Formula & Space group & System & Functional & Remark & Highest phonon wavenumber at q = 0 (without LO–TO splitting) [1/cm] \\
\hline
CoSe & P63/mmc & - & GGA-PBEsol & without LO-TO splitting & 252 \\
SnTi₂PbO₆ & P4/mmm, No. 123 & - & MACE-MPA-0 (machine-learned potential) & without LO-TO splitting & 714 \\
FeLiN & P6₃mc, No. 186 & -1.5% [0001] uniaxial strain & GGA-PBEsol & without LO-TO splitting & 752 \\
GeAsSe & - & sheet & GGA-PBE & without LO-TO splitting & 314 \\
Bi₂Te₂S & - & two-dimensional (2D) nanosheet & PET-OMat-S (machine-learned potential) & without LO-TO splitting & 225 \\
ZrSi₅N₈ & I4̄, No. 82 & - & PET-OMat-S+D3(BJ) (machine-learned potential) & without LO-TO splitting & 963 \\
Ge5Si3 & P3m1 & - & Tersoff (force field) & without LO-TO splitting & 501 \\
Fe₁₇Th₂ & R3̄m, No. 166 & - & MACE-MPA-0 (machine-learned potential) & without LO-TO splitting & 236 \\
ScAuSe₂ & P3m1, No. 156 & (112̄0) plane strained biaxially by -1.2% & GGA-PBEsol & without LO-TO splitting & 269 \\
RuZrN₂ & R3̄m, No. 166 & [0001]–[11̄00] shear strain: +1.2% & BLYP & without LO-TO splitting & 552 \\
Ru₂NbTi & Fm3̄m, No. 225 & at a pressure of 15 GPa & SevenNet-0 (machine-learned potential) & without LO-TO splitting & 204 \\
CoAgAl2 & P4/mmm & - & PET-OMat-S (machine-learned potential) & without LO-TO splitting & 351 \\